MoO2Cl* → MoOCl* + O* on Mo(110) with 8.0 × 10¹⁴ O atoms/cm² present beforehand, lateral cell area: 1.12 nm² by r2SCAN+rVV10//rev-vdW-DF2 (remark: the same calculation in rev-vdW-DF2 missed its lab check on clean surfaces' barriers; the layer rearranges into a higher form than its reference, and a lower one may exist; the barrier may be too high, as the path starts above the reactants' lowest state; the saddle has no imaginary mode on a rigid slab) → activation energy (E_a) relative to the adsorbed reactant state 0.56 eV
dissociation of adsorbed CF2CO into adsorbed CFCO and F on Ru(0001) by rev-vdW-DF2 (remark: this method missed its lab check) → activation energy (E_a) relative to the adsorbed reactant state 0.37 eV, E_a,app (from the gas-phase reactant) -2.91 eV
CH3NCH* dissociation into CH3N* and CH* on the N/Ti-terminated TiN(100) surface by RPBE//rev-vdW-DF2 → activation energy (E_a) relative to the adsorbed reactant state 1.70 eV
transfer of one H atom from adsorbed cyclo[CH(SiH2)CHCHCHCH] to the surface, giving cyclo[CH(SiH)CHCHCHCH]*, on the silicon-terminated (10-12) facet of TaSi2 by rev-vdW-DF2 (remark: this method missed its lab check) → activation energy (E_a) relative to the adsorbed reactant state 0.79 eV
the reaction cyclo[CH2CHCHCHCHCH]* → C6H6* + H* on Rh(111) precovered with 7.9 CO per nm², 1.01 nm² cell by rev-vdW-DF2 (remark: this method missed its lab check on clean surfaces' barriers) → activation energy (E_a) relative to the adsorbed reactant state 0.33 eV, transition-state energy relative to the separately adsorbed products 0.94 eV, TS energy shift, covered minus clean surface, gas-referenced 0.77 eV
splitting of chemisorbed CH3CCH2 into adsorbed CH2CCH2 and a hydrogen adatom on Al-terminated RuAl(100) by r2SCAN+rVV10//rev-vdW-DF2 (remark: the same calculation in rev-vdW-DF2 missed its lab check) → activation energy (E_a) relative to the adsorbed reactant state 1.48 eV
the reaction Cu(hfac)* → Cu* + hfac* on Cu(111), hfac: hexafluoroacetylacetonate by optB88-vdW//rev-vdW-DF2 (remark: the same calculation in rev-vdW-DF2 missed its lab check) → activation energy (E_a) relative to the adsorbed reactant state 0.63 eV
Mo(HBr)N_ads → MoN_ads + HBr_ads on Mo2N(001) (β phase, Mo/N surface termination) by optB88-vdW//rev-vdW-DF2 (remark: the same calculation in rev-vdW-DF2 missed its lab check; the top lies below the separated reactants or products) → activation energy (E_a) relative to the adsorbed reactant state 0.21 eV
reaction Al(CH3CH(CH2)CH3)2(EtCp)* → Al(CH3CH(CH2)CH3)(EtCp)* + CH3CH(CH2)CH3* on Al/Ni-terminated NiAl(110) by r2SCAN+rVV10//rev-vdW-DF2 (remark: the same calculation in rev-vdW-DF2 missed its lab check) → activation energy (E_a) relative to the adsorbed reactant state 0.11 eV, E_a,app (from the gas-phase reactant) -1.18 eV
splitting of chemisorbed Al(CH3)F2 into adsorbed Al(CH3)F and a fluorine adatom on Al-terminated Al3Ta(110) by RPBE//rev-vdW-DF2 (remark: the top lies below the separated reactants or products) → activation energy (E_a) relative to the adsorbed reactant state 0.63 eV, E_a,app (from the gas-phase reactant) -0.79 eV
the reaction Pt(cyclo[C(CH2)CHCHCHCH])* → Pt* + cyclo[C(CH2)CHCHCHCH]* on Si-terminated PtSi(011) (axes b < a < c) by optB88-vdW//rev-vdW-DF2 (remark: the same calculation in rev-vdW-DF2 missed its lab check; the saddle has no imaginary mode on a rigid slab) → activation energy (E_a) relative to the adsorbed reactant state 0.50 eV
H atom transfer from adsorbed HCO to the Al-terminated θ-CuAl2(001) surface, leaving CO* by optB88-vdW//rev-vdW-DF2 (remark: the same calculation in rev-vdW-DF2 missed its lab check) → activation energy (E_a) relative to the adsorbed reactant state 1.64 eV